Compound  Space group  Case  Theory  Result
orthorhombic ZrSnS3  Pnma  -  DFT (r2SCAN)  formation energy -1.29 eV per atom
HgGaTeSeBr  Cm  -  r2SCAN+rVV10  magnetic moment 0.00 μB per atom
monoclinic FeTa2Te6  C2/m  -  r2SCAN+rVV10  formation energy -0.25 eV per atom
hexagonal Cu2HfO3  P6_3cm  -  DFT (r2SCAN)  magnetic moment 0.00 μB per atom
hexagonal ThNi2Al3  P6/mmm  (11-20) surface, no spin  DFT (r2SCAN)  surface energy 1.78 J/m²
triclinic Ca9Nb7O24  P-1  -  DFT (r2SCAN)  volume 12.4 Å³ per atom
monoclinic TcClF3  P2_1/c  -  r2SCAN+rVV10  largest atomic moment 1.48 μB; magnetisation 0.00 T; lead of parallel spins over the best other order -30 meV per magnetic atom
monoclinic PtSbPS4  C2/m  -  r2SCAN+rVV10  magnetic moment 0.00 μB per atom
hexagonal ZrTiMoMn3  P6_3mc  -  DFT (r2SCAN)  magnetic moment 0.00 μB per atom
orthorhombic RbTlI2Br2  Ama2  -  hybrid DFT (HSE06)  volume 50.3 Å³ per atom
L10 CrPt  -  -  DFT (r2SCAN)  volume 14.3 Å³ per atom
CmPS3  P21/c  -  r2SCAN+rVV10  volume 22.4 Å³ per atom